First-principles data

| crystal | case | theory | remark | EB(Ir 4f7/2) (EF = 0, calibrated to one experimental line) [eV] | Ir 4f7/2 relative binding energy (substrate line set to zero) [eV] |
|---|---|---|---|---|---|
| bare Ir(111) | surface Ir atom (bonded to H and 9 Ir; level with the adsorbate-free surface's top heavy atom; one of 4 alike) beside reacted H2S (split into S (on Ir) and 2 × H (on Ir)), coverage 0.98 per nm² | PBEsol ΔSCF on r²SCAN+rVV10 geometries | other products may be lower | 60.36 | -0.44 |